Within RPBE on r²SCAN geometries, vacancy-assisted Ta migration in OsAl (Pm-3m) (substituting for Al, as a complex with a vacant Al site) (remark: the same calculation in r2SCAN missed its lab check) is found to have an extrinsic diffusion activation energy (fixed vacancy concentration) of 4.66 eV.